{"formula": "Rh2Ge3Te3", "sg": "P1, #1", "xc": "HSE06", "calculated min. direct gap [eV]": 0.49}